DFT results

Compound & System & Functional & Remark & ¹¹⁵In nuclear quadrupole coupling constant (C_Q) [MHz] \\
\hline
low-density a-InGaZnO4 (ρ = 5.53 g/cm³) & In atom (bonded to 6 O; 3.96 Å from the defect) at interstitial H (charge -1; as H on metal; nearest metals Zn at 1.7 Å, In at 1.9 Å, Zn at 2.9 Å, In at 2.9 Å and In at 3.4 Å) & LAK on r2SCAN geometries & such values missed their lab check, which had only other elements; a learned potential made the glass; usually not the lowest form at this charge; the sign means little, as η is near 1 & -142 \\